Task: estimate the LDA result for AgGaMg2Te4 (I-42m).
Answer: theoretical electronic band gap 1.19 eV